Simulation summary

amorphous InGaZnO4 (cooled at 3 K/ps), O atom (bonded to 1 In, 2 Ga and 1 Zn at 1.89 to 2.23 Å), defect-free, quenched sample 3 | LAK on r2SCAN geometries (remark: such values missed their lab check; a learned potential made the glass) | ¹⁷O quadrupole coupling constant (C_Q) -2.74 MHz